Calculated properties

r2SCAN on r2SCAN+rVV10 geometries predicts that a surface O atom (bonded to H and 3 Al; 0.1 Å below the adsorbate-free surface's top heavy atom) beside reacted H2Se (split into HSe (on Al) and H (on O)) on Al$_2$O$_3$(0001) (α phase, clean surface) (coverage 0.73 per nm²) (remark: other products may be lower) has a Bader charge of O (ground state) of -1.54 e and a Bader charge of O (with the core hole, counting its charge) of -0.98 e. r2SCAN on r2SCAN+rVV10 geometries gives an O atom (in C4H12NO3Si; bonded to C and O) of the adsorbed product of the step O-SiMe2(NMe2)* + O3 → O-SiMe2(NMeCH2-OOOH)* (earlier: SiMe2(NMe2)2 binds at O-H and loses NMe2 as HNMe2) on α-cristobalite SiO$_2$ (101) with silanol number α$_{OH}$ = 4.9 nm⁻² (single silanols) (coverage 0.61 per nm²) (remark: the product may have lower forms; less sure, as electrons probably drifted into a level that the hole pulls down) a Bader charge of O (with the core hole, counting its charge) of -0.34 e and an adsorbate's gain of Bader electrons with the core hole (which overstates the charge transfer) of 0.11. r2SCAN on r2SCAN+rVV10 geometries predicts that an O atom (in Cl4HOSi2; bonded to H and Si; donating an H bond to O) of the adsorbed product of the step O-Si(SiCl3)Cl2* + H2O → O-Si(SiCl3)Cl(OH)* + HCl (earlier: Si2Cl6 binds at O-H and loses Cl as HCl; SiCl3 = trichlorosilyl) on a-InGaZnO$_4$ functionalized with OH at 6.9 groups/nm² (coverage 0.86 per nm²) (remark: one small patch, and a learned potential made the glass; the surface is metastable, as it has a lower form; the product may have lower forms) has a Bader charge of O (ground state) of -1.50 e, a Bader charge of O (with the core hole, counting its charge) of -0.86 e and an adsorbate's gain of Bader electrons with the core hole (which overstates the charge transfer) of 0.15. r²SCAN gives a lithium dopant on a zirconium site in m-ZrO$_2$ (charge -3, atom: O with 2 Zr at 1.97 to 2.05 Å and 1 Li at 2.02 Å, 2.0 Å from the defect) a Bader charge of O (ground state) of -1.27 e and a change in the Bader charge of O (from the perfect crystal) of 0.03 e.